DFT results

[r2SCAN meta-GGA] trigonal PdNi2InSb [P3m1, No. 156], biaxial ε∥ = +1%, (0001) plane: density of states N(E) averaged over approximately EF ± 0.2 eV = 0.519 states/eV per atom, strain-induced change in total energy = 2.876 meV atom⁻¹, mean biaxial stress (tension positive) = 2.782 GPa
[HSE06 hybrid DFT] MgHg2SeTe2 [Immm]: density of states N(E) averaged over approximately EF ± 0.2 eV = 0.274 states/eV per atom
[r2SCAN meta-GGA] cubic Ir3Sn7 [Im-3m, No. 229]: enthalpy of formation = -0.26 eV/atom
[PBEsol+DMFT] SrMoO3 [Imma], -1.6% biaxial strain in the (001) plane: calculated band gap = 0.00 eV
[r²SCAN+D3(BJ)] triclinic C8H26Al2N4 [P-1, No. 2], +2% (001) biaxial strain, out-of-plane dimension fixed: hole effective mass (harmonic mean over directions) = 3.164 m_e, strain-induced change in total energy = 0.381 meV atom⁻¹, mean biaxial stress (tension positive) = 0.395 GPa
[MS0] hexagonal Al3O [P6322, No. 182], using the Sc3O cell parameters: density of states N(E) averaged over approximately EF ± 0.2 eV = 0.330 states/eV per atom
[AM05] rhombohedral Co2ZnSn4 [R-3m, No. 166] (remark: doubtful: it includes the strain energy of another functional's geometry): enthalpy of formation = -0.11 eV/atom
[PBEsol+DMFT] tetragonal Ti2CrPt9 [P4/mmm, No. 123], -3% (110) biaxial strain, out-of-plane dimension fixed: largest screened d-shell local moment in the paramagnetic phase = 3.650 μB, maximum equal-time d-shell moment = 3.852 μB